Calculated properties

Crystal	Case	Theory	Remark	Result
Si–O bond cleavage by aqueous HF$_2$⁻ at Si(OH)$_2$-O in the Si(OH)$_2$O(SiH$_2$O) ring (a cluster model of strained SiO$_2$)	with 3 extra explicit water molecules and 1 M etchant, via an associative route	ωB97M-V/C-PCM//B3LYP-D4	this method missed its lab check; the change with temperature is unreliable	log10 of the pseudo-first-order Eyring rate constant per bond in s⁻¹ at 80 °C and 1 mol/L etchant 8.1
aqueous-phase Si–O bond scission in the SiO$_2$ cluster model Si(OSiH$_3$)(OH)$_2$-OSiH$_3$ by HO$_2$⁻ without O–O cleavage in the anion	with 3 extra explicit water molecules and 1 M etchant, via an associative route	ωB97M-V/C-PCM//B3LYP-D4	this method missed its lab check; the change with temperature is unreliable	log10 of the pseudo-first-order Eyring rate constant per bond in s⁻¹ at 80 °C and 1 mol/L etchant 3.8
hydrolysis of the B–F bond in [B(OH)$_2$F–F]⁻ by H2O in aqueous solution	3 further explicit waters, in pure water, dissociative path	PBE0-D3(BJ)/SMD//B3LYP-D4	this method missed its lab check; the change with temperature is unreliable	log10(k$_{Eyring}$/s⁻¹) per bond at 80 °C in pure water 3.5; log10(k$_{Eyring}$/s⁻¹) per bond at 160 °C in pure water 3.8
HF-induced Si–N bond breaking in water at the Si(OH)-NH vertex of a Si$_4$(NH)$_6$ cage that represents silicon nitride and carries H at its remaining vertices	with 3 extra explicit water molecules and 1 M etchant, via an associative route	ωB97M-V/C-PCM//B3LYP-D4	this method missed its lab check; the change with temperature is unreliable; ωB97M-V's Si-N barriers are far below those from measured etch rates	log10 of the pseudo-first-order Eyring rate constant per bond in s⁻¹ at 80 °C and 1 mol/L etchant 8.0